Computed values

Formula; Symmetry; Functional; Mean atomic volume [A^3/atom]
trigonal BaTiWO₆; P312; CHGNet 0.3.0+D3(BJ) (machine-learned potential); 15